DFT results

HCl adsorbed on Si-terminated C54-TiSi2(111) precovered with 7.3 Cl per nm², 1.36 nm² cell by rev-vdW-DF2 (remark: the surface itself rearranges; the layer rearranges into a lower form than its reference; the layer has a lower arrangement that the search missed; may include a further rebuilding of the surface) => Bader net charge Q_ads 0.00 e, ΔWF on adsorption 0.00 eV, maximum harmonic vibrational wavenumber of the adsorbate 2660 cm⁻¹
SiCl3 on Si-terminated CoSi2(111) by rev-vdW-DF2 => Bader net charge Q_ads -0.21 e, adsorption-induced work function change at a coverage of one adsorbate per 1.12 nm² 0.52 eV, maximum harmonic vibrational wavenumber of the adsorbate 481 cm⁻¹